[r²SCAN] LiIO3 in Pna21: net moment = 0.00 μB/atom